First-principles data

Q: What does r²SCAN give for PrNiGe$_{2}$ (Cmcm)?
A: The shear modulus is 55 GPa and the Young's modulus is 141 GPa.

Q: What does r²SCAN give for ZrSb2 (Pnma)?
A: The shear modulus is 56 GPa and the Young's modulus is 138 GPa.

Task: estimate the r²SCAN result for CsLa$_{7}$Ge$_{3}$Te$_{5}$ (P2$_{1}$/m).
Answer: shear modulus 26 GPa and Young's modulus 65 GPa

Q: What does r²SCAN give for CaRh$_{4}$As$_{2}$ (P4$_{2}$/mnm)?
A: The shear modulus is 61 GPa and the Young's modulus is 163 GPa.

Task: estimate the r²SCAN result for Sc$_{4}$P$_{3}$ (I4/mmm).
Answer: shear modulus 59 GPa and Young's modulus 145 GPa

Task: estimate the r²SCAN result for Sr$_{3}$GeN$_{3}$ (R$\bar{3}$).
Answer: shear modulus 42 GPa and Young's modulus 105 GPa

Q: What does r²SCAN give for Mn$_{3}$As$_{4}$ (C2/m)?
A: The shear modulus is 36 GPa and the Young's modulus is 89 GPa.

Task: estimate the r²SCAN result for Sr₂CrRuO₈ (I4̄m2, tetragonal).
Answer: shear modulus 19 GPa and Young's modulus 52 GPa

Q: What does r²SCAN+rVV10 give for Tl$_{8}$Al$_{4}$Si$_{2}$Te$_{3}$Se$_{11}$ (P1)?
A: The shear modulus is 9 GPa and the Young's modulus is 24 GPa.

Q: What does r²SCAN+U give for Co$_{3}$V$_{8}$O$_{24}$ (P$\bar{1}$)?
A: The shear modulus is 36 GPa and the Young's modulus is 87 GPa.

Task: estimate the r²SCAN result for Mn$_{2}$FeNiGe$_{2}$ (P2$_{1}$/m).
Answer: shear modulus 47 GPa and Young's modulus 126 GPa

Q: What does r²SCAN+rVV10 give for Ti2WO7 (P21/m)?
A: The shear modulus is 64 GPa and the Young's modulus is 160 GPa.